Relaxed structures from a DFT study of these cases:
- S on Si's site with added H near the interface of Si3N4 on Si(001)
- S on Si's site near the interface of Si3N4 on Si(001)

They can include metastable forms and reference structures, such as a clean host or a free molecule. Learned potentials proposed many of the starting structures, and made any amorphous part.

A periodic cell (H19N72SSi162, charge +3), relaxed in r2SCAN:
254
Lattice="11.5491 0 0 0 11.5491 0 0.5542 0.4135 28.1478" pbc="T T T"
N 6.856 3.521 0.036
N 11.402 5.025 0.1
Si 6.565 8.946 0.055
N 6.56 10.635 0.135
H 0.088 5.998 0.259
N 4.035 3.931 0.472
N 4.156 0.217 0.582
Si 9.712 0.457 0.799
Si 9.922 4.549 0.983
Si 9.719 8.464 0.978
Si 2.477 3.455 1.151
Si 5.637 3.79 1.22
Si 2.548 11.512 1.245
Si 2.808 7.716 1.33
Si 5.644 11.408 1.42
Si 5.205 7.826 1.55
Si 9.963 2.362 2.221
Si 2.117 5.654 2.342
Si 9.763 6.384 2.376
Si 5.88 5.8 2.51
Si 9.62 10.205 2.486
Si 5.989 1.908 2.584
Si 2.156 9.626 2.582
Si 2.261 1.797 2.712
Si 5.712 9.668 2.938
Si 8.034 2.149 3.728
Si 0.173 6.043 3.696
Si 0.191 2.133 3.791
Si 7.869 6.04 3.77
Si 0.082 9.873 3.763
Si 3.958 5.761 3.884
Si 7.821 9.834 3.961
Si 4.141 1.917 4.058
Si 3.834 9.721 4.225
Si 0.164 4.097 5.103
Si 7.925 4.069 5.113
Si 0.139 7.914 5.129
Si 0.148 0.207 5.194
Si 7.89 0.257 5.232
Si 7.846 7.867 5.246
Si 4.036 3.915 5.294
Si 3.94 7.682 5.318
Si 3.999 0.109 5.498
Si 2.046 4.019 6.543
Si 6.011 4.019 6.547
Si 9.816 4.047 6.521
Si 9.8 0.16 6.615
Si 5.923 7.818 6.6
Si 9.796 7.834 6.566
Si 1.993 7.85 6.582
Si 1.998 0.175 6.678
Si 6.009 0.164 6.689
Si 9.803 2.143 7.922
Si 1.992 5.935 7.911
Si 2.003 2.135 7.955
Si 5.985 2.141 7.967
Si 5.956 5.904 7.958
Si 9.791 5.919 7.961
Si 2.047 9.745 7.971
Si 5.967 9.73 7.974
Si 9.796 9.742 7.962
Si 3.991 2.08 9.235
Si 3.948 5.996 9.21
Si 7.901 2.13 9.327
Si 7.858 5.93 9.342
Si 4.006 9.724 9.286
Si 7.872 9.703 9.348
Si 11.681 2.135 9.356
Si 11.702 5.914 9.356
Si 11.708 9.713 9.36
Si 3.714 4.048 10.473
Si 7.904 0.159 10.592
Si 11.69 0.156 10.616
Si 3.993 11.684 10.562
Si 7.96 4.037 10.743
Si 3.991 7.814 10.715
Si 11.739 4.035 10.766
Si 7.861 7.792 10.77
Si 11.719 7.791 10.77
H 5.137 4.407 11.13
Si 2.091 11.677 11.921
Si 5.935 11.673 11.86
Si 9.791 11.653 11.977
Si 9.847 4.072 12.137
Si 2.113 7.796 12.15
Si 5.894 7.783 12.119
Si 9.79 7.767 12.127
Si 2.124 4.085 12.185
Si 6.153 4.086 12.298
Si 2.119 2.021 13.291
Si 5.874 1.991 13.26
Si 9.81 2.045 13.266
Si 2.051 9.826 13.343
Si 5.971 9.831 13.286
Si 9.788 9.746 13.361
Si 9.807 5.922 13.63
Si 2.161 5.938 13.7
Si 5.868 5.954 13.715
Si 7.837 2.018 14.552
Si 11.739 2.009 14.63
Si 4.032 10.047 14.551
S 4.024 2.109 14.652
Si 7.86 9.729 14.682
Si 11.69 9.772 14.725
Si 7.836 5.867 14.99
Si 11.755 5.931 15.032
Si 4.008 5.986 15.295
Si 7.865 11.709 15.928
Si 4.11 8.294 16.002
Si 11.606 11.711 16.039
Si 3.994 0.317 16.093
Si 7.832 3.747 16.095
Si 11.719 3.792 16.113
Si 7.779 7.895 16.191
Si 11.824 7.993 16.27
H 9.617 9.819 17.139
Si 9.67 0.682 17.322
Si 9.782 3.144 17.306
Si 9.742 8.335 17.345
Si 1.938 0.279 17.408
Si 2.335 8.715 17.4
Si 6.056 11.755 17.379
Si 3.971 4.292 17.463
Si 5.902 8.578 17.469
Si 6.187 3.228 17.716
Si 1.749 3.313 17.801
N 6.031 10.19 18.165
N 2.119 10.29 18.251
N 6.312 1.562 18.471
N 1.588 1.651 18.506
N 2.751 7.432 18.522
N 5.627 7.424 18.737
N 9.794 4 18.883
H 11.566 7.196 18.892
H 6.701 10.169 18.944
N 6.687 4.355 18.977
N 1.269 4.561 18.953
H 6.437 6.881 19.02
N 4.004 5.055 19.251
Si 4.158 6.878 19.39
N 11.134 9.908 19.446
Si 9.921 11.165 19.448
Si 1.334 7.348 19.532
Si 9.821 8.727 19.649
Si 8.243 4.075 19.716
Si 11.29 4.257 19.793
Si 1.247 10.175 19.802
Si 0.768 1.374 20.097
Si 6.442 1.673 20.246
Si 5.403 4.276 20.195
N 8.749 10.085 20.153
N 10.658 0.887 20.259
Si 2.389 4.894 20.283
H 10.035 1.648 20.511
N 1.651 8.745 20.522
N 7.835 2.623 20.638
N 5.113 2.693 20.692
N 0.515 2.947 20.675
N 1.722 6.349 20.813
N 1.592 11.545 20.824
H 4.033 10.321 20.856
N 9.29 7.76 20.998
H 6.136 8.677 21.032
N 8.397 5.051 21.124
N 4.126 7.126 21.14
N 10.947 5.074 21.294
N 6.001 0.551 21.509
Si 2.567 7.741 21.53
N 5.759 5.134 21.617
H 6.525 5.796 21.572
Si 8.352 9.215 21.637
Si 9.599 6.162 21.721
N 6.624 9.21 21.749
N 3.114 4.375 21.763
N 3.996 10.395 21.875
Si 8.317 3.585 22.03
Si 11.256 3.495 22.077
Si 4.897 1.782 22.17
Si 4.278 5.705 22.221
Si 5.706 10.561 22.315
Si 2.664 11.469 22.251
N 3.182 1.576 22.351
N 9.798 2.768 22.397
H 11.596 8.814 22.564
Si 2.52 3.102 22.831
H 11.034 11.559 22.813
N 11.313 7.97 23.051
N 2.424 8.081 23.113
N 0.841 3.043 23.223
N 8.974 9.532 23.252
N 9.304 6.414 23.444
N 8.001 3.801 23.728
N 5.454 2.026 23.815
N 2.112 10.834 23.814
N 10.904 11.515 23.823
N 8.233 0.936 23.864
Si 9.116 2.401 23.928
N 4.232 5.946 23.91
Si 1.115 7.426 23.938
Si 9.831 8.079 23.86
N 6.062 10.816 24.013
N 1.375 5.781 24.071
H 4.453 7.915 24.247
Si 9.241 11.076 24.199
Si 2.683 9.243 24.333
N 3.112 3.535 24.351
Si 6.6 0.873 24.457
H 0.616 5.269 24.515
Si 8.4 5.321 24.506
N 4.317 8.819 24.688
Si 2.835 5.2 24.752
Si 0.811 11.537 24.788
Si 11.998 2.741 24.852
N 7.052 6.299 24.894
Si 5.505 5.64 25.029
N 10.294 2.507 25.085
Si 4.48 2.792 25.074
N 1.417 8.426 25.329
Si 5.57 9.761 25.304
N 1.311 1.484 25.535
N 10.111 8.394 25.573
N 5.245 4.138 25.793
N 11.959 4.092 25.897
N 8.819 10.834 25.87
N 9.122 4.875 26.03
N 6.581 1.002 26.196
N 11.906 10.706 26.157
N 3.932 1.732 26.318
Si 10.322 3.721 26.265
N 6.989 8.837 26.293
Si 11.678 9.03 26.278
Si 8.829 9.222 26.371
N 2.819 5.332 26.486
Si 6.774 7.074 26.457
N 4.747 10.575 26.526
N 5.195 6.518 26.572
Si 5.038 0.629 27.007
Si 2.314 1.714 26.95
H 4.043 10.031 27.008
Si 8.006 11.936 27.043
Si 4.447 5.059 27.078
Si 1.42 4.575 27.166
H 10.3 3.253 27.648
Si 8.58 5.075 27.696
N 7.79 6.576 27.704
Si 12.005 11.071 27.836
N 9.036 1.336 27.905
N 2.057 3.18 27.944
H 2.98 8.314 28.048
N 11.611 9.242 28.043
N 2.041 11.882 28.004
H 7.753 2.967 28.129
H 8.387 7.304 28.088
N 8.845 8.994 28.078

A periodic cell (H19N72SSi162, net moment 1 μB), relaxed in r2SCAN:
254
Lattice="11.5491 0 0 0 11.5491 0 0.5542 0.4135 28.1478" pbc="T T T"
N 6.861 3.528 0.028
N 11.403 5.027 0.087
Si 6.572 8.947 0.057
N 6.565 10.636 0.126
H 0.12 5.984 0.286
N 4.042 3.934 0.465
N 4.163 0.218 0.574
Si 9.72 0.457 0.801
Si 9.929 4.553 0.985
Si 9.728 8.462 0.976
Si 2.484 3.462 1.151
Si 5.644 3.797 1.219
Si 2.554 11.518 1.244
Si 2.815 7.725 1.328
Si 5.651 11.413 1.418
Si 5.211 7.83 1.549
Si 9.97 2.366 2.222
Si 2.127 5.665 2.348
Si 9.771 6.386 2.378
Si 5.886 5.806 2.514
Si 9.632 10.204 2.479
Si 5.993 1.917 2.582
Si 2.163 9.635 2.58
Si 2.268 1.806 2.708
Si 5.718 9.675 2.933
Si 8.036 2.163 3.727
Si 0.183 6.052 3.704
Si 0.201 2.147 3.792
Si 7.875 6.048 3.774
Si 0.093 9.88 3.766
Si 3.966 5.771 3.892
Si 7.829 9.846 3.951
Si 4.145 1.93 4.06
Si 3.84 9.731 4.224
Si 0.175 4.107 5.115
Si 7.929 4.079 5.122
Si 0.154 7.923 5.142
Si 0.156 0.22 5.19
Si 7.892 0.269 5.221
Si 7.857 7.886 5.241
Si 4.044 3.927 5.306
Si 3.946 7.697 5.325
Si 4.002 0.12 5.497
Si 9.822 4.06 6.529
Si 9.802 0.188 6.598
Si 2.055 4.032 6.563
Si 6.018 4.032 6.563
Si 2.006 7.847 6.607
Si 5.936 7.835 6.598
Si 9.803 7.842 6.567
Si 2 0.197 6.681
Si 6.015 0.184 6.681
Si 9.792 2.153 7.929
Si 9.802 9.772 7.932
Si 2.016 2.146 7.975
Si 5.99 2.142 7.976
Si 2.03 5.938 7.954
Si 5.981 5.934 7.961
Si 9.79 5.934 7.97
Si 2.058 9.765 7.97
Si 5.975 9.754 7.969
Si 3.999 2.147 9.249
Si 4 5.977 9.243
Si 7.899 2.192 9.347
Si 7.893 9.733 9.328
Si 11.701 9.746 9.34
Si 4.016 9.764 9.293
Si 11.672 2.168 9.354
Si 7.866 5.892 9.364
Si 11.702 5.913 9.357
Si 4.012 0.184 10.564
Si 7.905 0.19 10.576
Si 11.698 0.183 10.612
Si 3.944 4.076 10.584
Si 4.011 7.842 10.695
Si 7.875 7.813 10.724
Si 11.711 7.823 10.733
Si 7.724 4.042 10.836
Si 11.71 4.05 10.792
Si 2.099 0.181 11.926
Si 5.956 0.182 11.877
Si 9.792 11.679 11.97
Si 2.161 4.106 12.111
Si 9.744 4.076 12.067
Si 2.099 7.833 12.1
Si 5.932 7.837 12.084
Si 9.789 7.776 12.106
Si 5.536 4.104 12.28
H 4.165 4.054 13.187
Si 2.136 2.083 13.291
Si 5.912 2.051 13.265
Si 9.81 2.078 13.259
Si 9.793 9.757 13.345
Si 2.068 9.852 13.316
Si 5.976 9.868 13.263
Si 9.8 5.905 13.593
Si 2.161 5.966 13.592
Si 5.873 6.005 13.607
Si 7.849 2.019 14.544
Si 4.043 10.071 14.549
Si 11.748 2.024 14.6
S 4.023 2.119 14.7
Si 7.862 9.743 14.669
Si 11.704 9.78 14.706
Si 7.813 5.867 14.925
Si 11.774 5.931 14.969
Si 4.012 6.02 15.122
Si 7.868 11.717 15.926
Si 4.102 8.281 15.953
Si 11.628 11.724 16.017
Si 4.003 0.332 16.09
Si 7.825 3.755 16.081
Si 11.742 3.798 16.098
Si 7.771 7.881 16.152
Si 11.833 7.98 16.24
H 9.621 9.809 17.155
Si 9.686 0.688 17.3
Si 9.789 3.162 17.275
Si 9.739 8.317 17.31
Si 1.964 0.267 17.397
Si 3.99 4.309 17.417
Si 5.89 8.56 17.436
Si 2.349 8.703 17.38
Si 6.049 11.735 17.375
Si 6.161 3.208 17.693
Si 1.791 3.301 17.783
N 6.039 10.161 18.161
N 2.121 10.273 18.253
N 6.329 1.533 18.486
N 1.587 1.632 18.511
N 2.767 7.431 18.53
N 5.641 7.404 18.725
N 9.805 3.994 18.883
H 6.422 6.775 18.888
H 11.575 7.19 18.899
H 6.76 10.128 18.892
N 6.689 4.336 18.98
N 1.291 4.542 18.962
N 4.014 5.05 19.318
Si 4.175 6.86 19.382
Si 9.928 11.157 19.416
Si 1.35 7.342 19.526
N 11.138 9.896 19.451
Si 9.828 8.712 19.618
Si 8.248 4.06 19.701
Si 11.307 4.244 19.78
Si 1.253 10.162 19.787
Si 0.765 1.358 20.079
N 8.751 10.071 20.13
Si 6.45 1.662 20.235
Si 5.411 4.27 20.195
N 10.657 0.858 20.277
Si 2.417 4.891 20.276
H 10.033 1.635 20.468
N 1.653 8.739 20.531
N 7.845 2.612 20.644
N 5.126 2.686 20.703
N 0.506 2.924 20.673
N 1.736 6.343 20.813
N 1.594 11.532 20.823
H 4.03 10.282 20.86
N 9.305 7.754 20.992
H 6.158 8.693 21.001
N 8.403 5.044 21.116
N 4.144 7.128 21.149
N 10.957 5.065 21.29
N 6.011 0.546 21.518
Si 2.579 7.731 21.521
N 5.772 5.113 21.639
H 6.523 5.79 21.58
Si 8.364 9.211 21.609
Si 9.605 6.151 21.702
N 6.635 9.204 21.742
N 3.107 4.371 21.782
N 4.003 10.387 21.877
Si 8.318 3.581 22.02
Si 11.26 3.487 22.065
Si 4.904 1.778 22.164
Si 4.285 5.698 22.214
Si 2.666 11.464 22.234
Si 5.715 10.557 22.303
N 3.188 1.568 22.359
N 9.801 2.772 22.405
H 11.603 8.779 22.509
Si 2.522 3.096 22.829
H 11.036 11.569 22.803
N 11.321 7.968 23.049
N 2.432 8.075 23.109
N 0.842 3.038 23.223
N 8.979 9.532 23.238
N 9.307 6.413 23.434
N 8.001 3.8 23.726
N 5.458 2.022 23.817
Si 9.834 8.079 23.842
N 2.118 10.831 23.809
N 10.909 11.515 23.814
N 8.237 0.935 23.863
Si 9.117 2.404 23.925
N 4.234 5.942 23.91
Si 1.121 7.425 23.93
N 6.068 10.81 24.008
N 1.377 5.781 24.077
H 4.455 7.913 24.242
Si 9.246 11.073 24.186
Si 2.687 9.241 24.322
Si 6.603 0.869 24.45
N 3.11 3.528 24.357
H 0.615 5.268 24.515
Si 8.406 5.32 24.495
Si 2.839 5.196 24.747
N 4.32 8.814 24.689
Si 11.999 2.737 24.847
Si 0.818 11.534 24.778
N 7.055 6.295 24.889
Si 5.509 5.636 25.022
N 10.294 2.501 25.086
Si 4.483 2.788 25.07
N 1.422 8.425 25.325
Si 5.575 9.758 25.297
N 1.314 1.481 25.531
N 10.114 8.393 25.561
N 5.249 4.135 25.79
N 11.962 4.086 25.897
N 8.824 10.83 25.86
N 9.128 4.877 26.022
N 11.91 10.707 26.149
N 6.587 1 26.19
N 3.938 1.727 26.313
Si 10.324 3.719 26.262
N 6.994 8.835 26.283
Si 11.681 9.03 26.269
Si 6.779 7.073 26.45
Si 8.832 9.219 26.363
N 2.824 5.333 26.482
N 4.753 10.573 26.519
N 5.201 6.516 26.567
Si 2.32 1.713 26.945
Si 5.046 0.626 27.005
H 4.055 10.028 27.007
Si 8.013 11.933 27.037
Si 4.451 5.059 27.074
Si 1.425 4.574 27.162
H 10.294 3.251 27.644
Si 8.591 5.077 27.692
N 7.801 6.578 27.691
Si 12.009 11.074 27.83
N 9.046 1.331 27.895
N 2.067 3.179 27.935
H 2.992 8.323 28.044
N 11.615 9.242 28.031
N 2.049 11.88 27.996
H 7.756 2.974 28.125
H 8.389 7.308 28.084
N 8.852 8.995 28.069

A periodic cell (H19N72SSi162, net moment 1 μB), relaxed in r2SCAN:
254
Lattice="11.5491 0 0 0 11.5491 0 0.5542 0.4135 28.1478" pbc="T T T"
N 6.859 3.528 0.03
N 11.405 5.026 0.087
Si 6.571 8.947 0.052
N 6.566 10.635 0.129
H 0.11 5.989 0.273
N 4.037 3.935 0.463
N 4.16 0.216 0.573
Si 9.719 0.458 0.8
Si 9.93 4.553 0.984
Si 9.727 8.464 0.976
Si 2.479 3.463 1.147
Si 5.638 3.797 1.215
Si 2.551 11.519 1.243
Si 2.805 7.729 1.325
Si 5.647 11.413 1.416
Si 5.202 7.834 1.541
Si 9.965 2.369 2.222
Si 2.118 5.668 2.343
Si 9.767 6.389 2.376
Si 5.874 5.808 2.502
Si 9.627 10.206 2.482
Si 5.984 1.919 2.577
Si 2.154 9.639 2.58
Si 2.262 1.809 2.705
Si 5.705 9.676 2.928
Si 8.025 2.168 3.72
Si 0.176 6.058 3.704
Si 0.196 2.152 3.79
Si 7.859 6.05 3.758
Si 0.088 9.885 3.774
Si 3.957 5.774 3.886
Si 7.813 9.852 3.946
Si 4.138 1.935 4.056
Si 3.83 9.736 4.221
Si 0.166 4.113 5.113
Si 7.909 4.086 5.11
Si 0.146 7.926 5.149
Si 0.148 0.231 5.194
Si 7.871 0.278 5.215
Si 7.824 7.885 5.223
Si 4.03 3.932 5.301
Si 3.934 7.701 5.317
Si 3.988 0.127 5.492
Si 9.801 4.07 6.511
Si 9.765 7.854 6.538
Si 9.781 0.194 6.587
Si 2.046 4.037 6.564
Si 6.002 4.038 6.561
Si 2.007 7.847 6.613
Si 5.914 7.84 6.598
Si 1.995 0.206 6.687
Si 5.995 0.192 6.682
Si 9.77 2.165 7.909
Si 9.767 5.955 7.937
Si 9.749 9.774 7.908
Si 2.012 2.158 7.983
Si 5.951 2.153 7.979
Si 2.036 5.935 7.964
Si 5.945 5.936 7.963
Si 2.043 9.771 7.968
Si 5.949 9.761 7.968
Si 3.982 2.162 9.293
Si 7.873 2.167 9.329
Si 11.646 2.166 9.329
Si 7.849 5.945 9.336
Si 3.992 5.959 9.295
Si 11.674 5.955 9.315
Si 11.65 9.726 9.284
Si 4 9.777 9.3
Si 7.857 9.76 9.336
Si 11.613 11.694 10.531
Si 3.972 0.19 10.587
Si 7.838 0.207 10.619
Si 3.966 4.068 10.691
Si 11.664 4.091 10.711
Si 7.86 7.841 10.729
Si 11.696 7.841 10.722
Si 3.998 7.856 10.699
Si 7.815 4.06 10.763
Si 1.982 11.7 11.829
Si 5.889 0.225 11.953
Si 9.761 11.678 11.96
Si 2.054 4.132 12.057
Si 5.837 4.082 12.124
Si 9.767 4.084 12.09
Si 5.916 7.837 12.084
Si 9.781 7.786 12.101
Si 2.086 7.853 12.098
Si 1.935 2.067 13.122
Si 9.817 2.07 13.258
Si 9.786 9.762 13.344
Si 2.052 9.886 13.305
Si 5.971 9.867 13.282
Si 5.939 2.099 13.401
Si 9.794 5.921 13.599
Si 2.143 5.979 13.579
Si 5.848 5.965 13.565
H 3.14 1.929 13.952
Si 4.033 10.151 14.547
Si 7.922 2.028 14.56
Si 11.708 2.029 14.59
Si 7.866 9.746 14.678
Si 11.701 9.787 14.703
Si 7.796 5.844 14.912
Si 11.774 5.93 14.978
Si 4.009 6.045 15.099
S 4.783 2.249 15.346
Si 4.121 8.331 15.931
Si 7.879 11.716 15.939
Si 11.649 11.731 16.009
Si 7.86 3.758 16.107
Si 11.775 3.794 16.102
Si 7.782 7.862 16.134
Si 4.11 0.335 16.184
Si 11.84 7.984 16.235
H 9.61 9.793 17.155
Si 9.71 0.689 17.3
Si 9.821 3.17 17.285
Si 9.745 8.303 17.307
Si 1.991 0.272 17.393
Si 5.924 8.53 17.443
Si 2.365 8.695 17.371
Si 6.095 11.658 17.448
Si 4.009 4.265 17.466
Si 6.166 3.192 17.684
Si 1.82 3.29 17.8
N 6.144 10.09 18.231
N 2.135 10.268 18.241
N 6.36 1.512 18.496
N 1.582 1.62 18.513
N 2.777 7.424 18.523
N 5.654 7.333 18.687
H 6.38 6.624 18.755
N 9.822 3.989 18.896
H 11.587 7.185 18.895
H 6.897 10.025 18.927
N 6.71 4.324 18.99
N 1.302 4.534 18.97
N 4.022 5.038 19.33
Si 4.183 6.842 19.373
N 11.151 9.887 19.442
Si 9.941 11.15 19.416
Si 1.363 7.336 19.522
Si 9.842 8.702 19.618
Si 8.262 4.053 19.711
Si 11.321 4.237 19.79
Si 1.267 10.156 19.777
Si 0.768 1.348 20.082
N 8.767 10.061 20.131
Si 6.467 1.657 20.24
Si 5.428 4.26 20.195
N 10.663 0.843 20.294
Si 2.428 4.884 20.28
H 10.037 1.619 20.486
N 1.667 8.735 20.524
N 7.86 2.603 20.658
N 5.14 2.679 20.709
N 0.513 2.913 20.68
N 1.749 6.341 20.812
N 1.606 11.523 20.82
H 4.04 10.272 20.863
N 9.321 7.748 20.997
H 6.169 8.678 21.011
N 8.418 5.037 21.127
N 4.157 7.125 21.142
N 10.973 5.059 21.3
N 6.024 0.54 21.524
Si 2.593 7.729 21.517
N 5.784 5.107 21.642
H 6.532 5.787 21.576
Si 8.377 9.203 21.61
Si 9.62 6.144 21.709
N 6.647 9.197 21.746
N 3.114 4.367 21.789
N 4.013 10.381 21.879
Si 8.328 3.577 22.029
Si 11.269 3.48 22.07
Si 4.914 1.772 22.165
Si 4.297 5.693 22.21
Si 2.675 11.458 22.231
Si 5.726 10.552 22.303
N 3.197 1.562 22.361
N 9.811 2.77 22.418
H 11.607 8.774 22.505
Si 2.53 3.09 22.831
H 11.04 11.571 22.805
N 11.328 7.967 23.051
N 2.439 8.073 23.106
N 0.851 3.031 23.228
N 8.988 9.528 23.242
N 9.318 6.409 23.442
N 8.007 3.796 23.736
N 5.464 2.019 23.821
Si 9.842 8.076 23.845
N 2.124 10.828 23.809
N 10.915 11.515 23.816
N 8.243 0.931 23.868
Si 9.124 2.4 23.933
N 4.241 5.94 23.909
Si 1.129 7.422 23.927
N 6.075 10.805 24.01
N 1.383 5.778 24.073
H 4.461 7.91 24.243
Si 9.252 11.07 24.188
Si 2.693 9.238 24.32
N 3.116 3.525 24.359
Si 6.608 0.865 24.45
H 0.62 5.265 24.506
Si 8.413 5.317 24.498
Si 2.845 5.194 24.742
N 4.325 8.81 24.692
Si 12.002 2.734 24.849
Si 0.824 11.531 24.776
N 7.062 6.293 24.893
Si 5.514 5.634 25.021
N 10.298 2.495 25.098
Si 4.489 2.786 25.07
N 1.427 8.422 25.323
Si 5.578 9.756 25.297
N 1.318 1.478 25.533
N 10.119 8.39 25.565
N 5.253 4.134 25.792
N 11.964 4.086 25.894
N 8.831 10.829 25.865
N 9.133 4.875 26.029
N 11.916 10.704 26.148
N 6.59 0.996 26.192
N 3.941 1.727 26.315
Si 10.329 3.717 26.266
N 6.998 8.833 26.285
Si 11.687 9.027 26.268
Si 8.837 9.217 26.364
N 2.826 5.333 26.479
Si 6.782 7.071 26.451
N 4.758 10.57 26.522
N 5.204 6.515 26.567
Si 2.322 1.713 26.944
Si 5.047 0.624 27.003
H 4.053 10.026 27.003
Si 8.015 11.932 27.038
Si 4.452 5.059 27.07
Si 1.427 4.576 27.157
H 10.308 3.256 27.652
Si 8.591 5.076 27.694
N 7.801 6.577 27.696
Si 12.009 11.074 27.827
N 9.044 1.333 27.898
N 2.065 3.181 27.934
H 2.979 8.328 28.042
N 11.615 9.243 28.033
N 2.047 11.882 27.997
H 7.752 2.973 28.124
H 8.392 7.307 28.086
N 8.852 8.994 28.071
